Simulation summary

formula & symmetry & system & functional & result \\
\hline
W₃Zr₃C₅ & Cm, monoclinic & +2% biaxial (001) strain at constant perpendicular cell length & r²SCAN & mean distance to the nearest neighbour 2.125 Å; shortest distance from C to its first shell of neighbours 2.038 Å; longest distance from C to its first shell of neighbours 2.405 Å \\
Zr₂NaCl₆ & P3̄1m, trigonal & in the NaTi₂Cl₆ lattice & r²SCAN & mean distance to the nearest neighbour 2.581 Å; mean distance from the Zr site to its 6 nearest neighbours 2.571 Å \\
C₁₆H₂₄Br₄CuN₂ & C2, monoclinic & in the C₁₆H₂₄Cl₄CuN₂ lattice & HSE06+D3 & mean distance to the nearest neighbour 1.227 Å; mean distance from the Br site to its 3 nearest neighbours 2.445 Å \\
Pt3Sn & Pmmn & on the lattice of Ni3Sn & r²SCAN & mean distance to the nearest neighbour 2.574 Å; mean distance from the Pt site to its 12 nearest neighbours 2.610 Å \\
Zn₈Ta & I4/mmm, tetragonal & in the TaAu₈ lattice & r²SCAN & mean distance to the nearest neighbour 2.862 Å; mean distance from the Zn site to its 10 nearest neighbours 2.872 Å \\
Zn₃Hg₂Cd₃S₈ & P3m1, trigonal & -1.5% axial strain along [0001] at fixed cross-section & r²SCAN & mean distance to the nearest neighbour 2.422 Å; shortest distance from Zn to its first shell of neighbours 2.306 Å; longest distance from Zn to its first shell of neighbours 2.414 Å \\
ordered Sn₀.₅Ge₀.₄₃₇₅Si₀.₀₆₂₅ & P3m1, trigonal & +1.5% biaxial (112̄0) strain at constant perpendicular cell length & r²SCAN & mean distance to the nearest neighbour 2.628 Å; shortest distance from Si to its first shell of neighbours 2.629 Å; longest distance from Si to its first shell of neighbours 2.661 Å \\
HfO₂ (hafnium oxide) & Pmn2₁, orthorhombic & under +1.12% shear between [100] and [010] & HSE & mean distance to the nearest neighbour 2.073 Å; shortest distance from Hf to its first shell of neighbours 2.062 Å; longest distance from Hf to its first shell of neighbours 2.299 Å \\
Zr2Pd2InP & I-42d & +2.25% biaxial strain in the (100) plane, other dimensions held & r²SCAN & mean distance to the nearest neighbour 2.690 Å; shortest distance from Pd to its first shell of neighbours 2.656 Å; longest distance from Pd to its first shell of neighbours 2.798 Å \\
CrB-type YSi & Cmcm & +0.75% shear strain between [001] and [010] & r²SCAN & mean distance to the nearest neighbour 2.723 Å; shortest distance from Y to its first shell of neighbours 2.954 Å; longest distance from Y to its first shell of neighbours 3.131 Å \\
NiFeCu₂Co₆ & Amm2, orthorhombic & in the Co₆Pd₂FeNi lattice & GGA-PBEsol & mean distance to the nearest neighbour 2.497 Å; mean distance from the Cu site to its 12 nearest neighbours 2.575 Å \\
HgCu₃Au₄ & I4/mmm, tetragonal & in the Au₄Cu₃Zn lattice & GGA-PBEsol & mean distance to the nearest neighbour 2.641 Å; mean distance from the Hg site to its 12 nearest neighbours 2.805 Å \\
Nb5CrMn4 & P4/mmm & -4.5% biaxial strain in the (001) plane, other dimensions held & GGA-PBEsol & mean distance to the nearest neighbour 2.549 Å; shortest distance from Cr to its first shell of neighbours 2.558 Å; longest distance from Cr to its first shell of neighbours 2.558 Å \\
N & R-3c & at 0.5 GPa & HSE06+D3 & mean distance to the nearest neighbour 1.102 Å; shortest distance from N to its first shell of neighbours 1.101 Å; longest distance from N to its first shell of neighbours 1.102 Å \\
Pd₂Ni₃Rh & P4/mmm, tetragonal & in the RhPt₃Pd₂ lattice & r²SCAN & mean distance to the nearest neighbour 2.727 Å; mean distance from the Ni site to its 12 nearest neighbours 2.764 Å \\
SnFeSi₂ & Cmcm, orthorhombic & in the FeAlSi₂ lattice & r²SCAN & mean distance to the nearest neighbour 2.353 Å; mean distance from the Sn site to its 13 nearest neighbours 2.741 Å \\
MgZn5O6 & C222 & +1.6% biaxial strain in the (010) plane, other dimensions held & r²SCAN & mean distance to the nearest neighbour 1.991 Å; shortest distance from O to its first shell of neighbours 1.983 Å; longest distance from O to its first shell of neighbours 2.000 Å \\
Pt₆Rh₂CoSc₃ & C2/m, monoclinic & -3.6% biaxial (001) strain at constant perpendicular cell length & r²SCAN & mean distance to the nearest neighbour 2.683 Å; shortest distance from Rh to its first shell of neighbours 2.682 Å; longest distance from Rh to its first shell of neighbours 2.804 Å \\
Co₃Ir₃W₂ & P6̄m2, hexagonal & +1.5% biaxial (112̄0) strain at constant perpendicular cell length & GGA-PBEsol & mean distance to the nearest neighbour 2.622 Å; shortest distance from Ir to its first shell of neighbours 2.611 Å; longest distance from Ir to its first shell of neighbours 2.777 Å \\
vanadium aluminum carbide MAX phase & P6₃/mmc, hexagonal & -2.4% biaxial (112̄0) strain at constant perpendicular cell length & r²SCAN & mean distance to the nearest neighbour 2.149 Å; shortest distance from V to its first shell of neighbours 1.983 Å; longest distance from V to its first shell of neighbours 1.998 Å \\
Hg2Zn3S2Te3 & R3m & +3% uniaxial strain along [1-100], other dimensions held & r²SCAN & mean distance to the nearest neighbour 2.545 Å; shortest distance from Zn to its first shell of neighbours 2.323 Å; longest distance from Zn to its first shell of neighbours 2.666 Å \\
Al₂FeV₃C₂ & P3m1, trigonal & +2% biaxial (0001) strain at constant perpendicular cell length & r²SCAN & mean distance to the nearest neighbour 2.184 Å; shortest distance from C to its first shell of neighbours 1.995 Å; longest distance from C to its first shell of neighbours 2.032 Å \\
Sn₄CuAu₂ & R3̄m, rhombohedral & in the Au₂AgSn₄ lattice & r²SCAN & mean distance to the nearest neighbour 2.762 Å; mean distance from the Cu site to its 8 nearest neighbours 2.811 Å \\
SrZrSe3 & Pnma & +1% uniaxial strain along [001], other dimensions held & r²SCAN & mean distance to the nearest neighbour 2.763 Å; shortest distance from Sr to its first shell of neighbours 3.199 Å; longest distance from Sr to its first shell of neighbours 3.509 Å \\
Mo₃Sb₇ (molybdenum antimonide) & Im3̄m, cubic & +2% axial strain along [001] at fixed cross-section & r²SCAN & mean distance to the nearest neighbour 2.827 Å; shortest distance from Mo to its first shell of neighbours 2.814 Å; longest distance from Mo to its first shell of neighbours 3.127 Å \\
NiAs-type chromium(II) sulfide & - & in the NbS lattice & GGA-PBEsol & mean distance to the nearest neighbour 2.499 Å; mean distance from the Cr site to its 6 nearest neighbours 2.499 Å \\
In₂Au₂Sb & P3̄m1, trigonal & +2% biaxial (0001) strain at constant perpendicular cell length & r²SCAN & mean distance to the nearest neighbour 2.843 Å; shortest distance from Au to its first shell of neighbours 2.795 Å \\
V2MoSe2Te4 & P3m1 & on the lattice of Nb2MoSe2Te4 & r2SCAN+rVV10 & mean distance to the nearest neighbour 2.661 Å; mean distance from the V site to its 6 nearest neighbours 2.696 Å \\
ZnCaSr₄ & P4/mmm, tetragonal & -3.6% biaxial (001) strain at constant perpendicular cell length & r²SCAN & mean distance to the nearest neighbour 3.601 Å; shortest distance from Ca to its first shell of neighbours 3.886 Å; longest distance from Ca to its first shell of neighbours 4.089 Å \\
SnCe₃La₃Mg & P4̄m2, tetragonal & +3% biaxial (110) strain at constant perpendicular cell length & GGA-PBEsol & mean distance to the nearest neighbour 3.440 Å; shortest distance from Ce to its first shell of neighbours 3.440 Å; longest distance from Ce to its first shell of neighbours 3.543 Å \\
Al₃Pt₂ & P3̄m1, trigonal & +2.4% axial strain along [0001] at fixed cross-section & r²SCAN & mean distance to the nearest neighbour 2.552 Å; shortest distance from Al to its first shell of neighbours 2.542 Å; longest distance from Al to its first shell of neighbours 3.070 Å \\
NbPdSe & P2₁3, cubic & in the PdSbSe lattice & r²SCAN & mean distance to the nearest neighbour 2.637 Å; mean distance from the Nb site to its 4 nearest neighbours 2.640 Å \\